ScInTe3 (Cmc21), Zr on Sc's site | r²SCAN+rVV10 with HSE06 band edges | (+1/0) level relative to the valence band maximum 0.89 eV | (+1/0) level's depth below the conduction band minimum 0.27 eV
Sr3SbBO3 (P63/mmc), O vacancy, in the growth that favours it most | r²SCAN with HSE06 band edges | E_form at the VBM (q = +2) 0.07 eV | E_form at the VBM (q = +1) 0.46 eV | E_form at the VBM (q = 0) 1.43 eV | E_form at the VBM (q = -1) 4.50 eV | E_form at the VBM (q = -2) 7.87 eV
hexagonal InGaO3 (#194), Mg on the Ga site (Mg_Ga) | DFT-HSE06 | FWHM at 300 K of the luminescence from electron capture by a centre of charge 0 0.67 eV
pyrite-type SnO2, (110) surface plane, terminated by O over Sn2O2 | DFT-r2SCAN | filled surface-state position with respect to the VB maximum 0.75 eV | mean in-plane tensile surface stress 2.0 N/m
Bi2S6O21 (#2), Mg on the Bi site (Mg_Bi), lattice site 2i, frac. coords [0.34, 0.41, 0.72] | r²SCAN+rVV10 with HSE06 band edges (remark: further charges may be stable) | (0/-1) level relative to the valence band maximum 1.99 eV | (0/-1) level's depth below the conduction band minimum 4.03 eV
AgIrSbO6 (P-31c), (0001) surface, ending in Ag over 3 O and, on the other side, ending in 3 O over IrSb | DFT-r2SCAN | average surface energy of the two slab faces 0.50 J/m^2 | average isotropic surface stress (positive = tensile) -1.0 N/m
ZnSb2O4 (#135), interstitial O (O_i), in the growth regime where the defect forms most readily | r²SCAN with HSE06 band edges (remark: further charges may be stable) | E_form at the VBM (q = +2) -0.40 eV | E_form at the VBM (q = +1) 0.98 eV | E_form at the VBM (q = 0) 1.88 eV | E_form at the VBM (q = -2) 6.19 eV
CdPdF6 (#148), interstitial F (F_i) | r²SCAN with HSE06 band edges | (+1/0) level relative to the valence band maximum 0.58 eV | (+1/0) level's depth below the conduction band minimum 3.50 eV | (0/-1) level relative to the valence band maximum 2.44 eV | (0/-1) level's depth below the conduction band minimum 1.64 eV
Ag2CdSiTe2Se2 (#42), (101) surface plane, terminated by 2 Te over Se, from the bulk band edges | r²SCAN+rVV10 | IP 5.21 eV
ferroelectric orthorhombic HfO2, Mg interstitial (Mg_i) | DD-RSH-CAM (remark: further charges may be stable) | (+2/+1) level relative to the valence band maximum 5.81 eV | (+2/+1) level's depth below the conduction band minimum 1.37 eV
α-quartz SiO2 (#154), S-Na pair (S_O–Na_i) | DFT-HSE06 | total spin moment for q = 0 1 μ_B | total spin moment for q = -1 0 μ_B
Cu2SiSeS2 (#44), N on the Se site (N_Se) | DFT-HSE06 | (0/-1) level relative to the valence band maximum 0.06 eV | (0/-1) level's depth below the conduction band minimum 1.21 eV
Ti3O3N2 (#63), Cl on the O site (Cl_O), Wyckoff position 8f (0, 0.04, 0.12), chemical potentials set by the host's decomposition products | r²SCAN with HSE06 band edges (remark: further charges may be stable) | formation energy for EF in the middle of the band gap 1.20 eV
Cu2Hg0.5Mn0.5SiSe4 (Pmn21), random alloy | DFT-r2SCAN | average Hg–Se bond length 2.68 Å | average Mn–Se bond length 2.56 Å
BaLaMgRuO6 (#82), (100) surface plane, terminated by 2 O over BaLaMgRuO2 | DFT-r2SCAN | theoretical Eg,surf 1.09 eV
antiferroelectric KCN, (100) surface plane, terminated by a half-occupied layer of KCN over KCN, from the bulk band edges | DFT-r2SCAN | IP 6.31 eV
SrMgB2O5 (P21/c), interstitial H, in the growth that favours it most | r²SCAN with HSE06 band edges | E_form at the VBM (q = +1) -1.55 eV | E_form at the VBM (q = -1) 5.89 eV
La3Au3Bi4 (#220), Au antisite on the La site (Au_La), in the growth regime where the defect forms most readily | r²SCAN+rVV10 with HSE06 band edges | E_form at the VBM (q = 0) 2.04 eV | E_form at the VBM (q = -1) 2.17 eV | E_form at the VBM (q = -2) 2.38 eV | E_form at the VBM (q = -3) 3.92 eV
SrRh2F11 (I4/mcm), (101) surface, ending in F over F and, on the other side, ending in F over F and F | DFT-r2SCAN | average surface energy of the two slab faces 0.16 J/m^2 | average isotropic surface stress (positive = tensile) 0.4 N/m
Ca3Ga2N4 (#15), Mg on the Ga site (Mg_Ga) | r²SCAN with HSE06 band edges (remark: further charges may be stable) | (0/-1) level relative to the valence band maximum 0.33 eV | (0/-1) level's depth below the conduction band minimum 2.85 eV
Bi2(SeO3)3 (#14), missing O atom (v_O), 4e Wyckoff site, (x, y, z) = (0.06, 0.05, 0.43) | r²SCAN with HSE06 band edges (remark: further charges may be stable) | unpaired-spin count for q = +2 0.00 | unpaired-spin count for q = +1 1 | unpaired-spin count for q = 0 0.00
MoSeS (#187), H interstitial (H_i) | DFT-HSE06 | (+1/0) level relative to the valence band maximum 0.93 eV | (+1/0) level's depth below the conduction band minimum 0.06 eV
ordered Hg0.25Cd0.75Te (#115), F on the Te site (F_Te), Wyckoff position 2g (0, 0.5, 0.13), chemical potential limit giving the lowest defect formation energy | r²SCAN+rVV10 with HSE06 band edges | formation energy for EF in the middle of the band gap 1.06 eV
MgAl2Se4 (R-3m), Mg on Al's site, in the growth that favours it most | r²SCAN+rVV10 with HSE06 band edges (remark: further charges may be stable) | E_form at the VBM (q = 0) 0.25 eV | E_form at the VBM (q = -1) 0.84 eV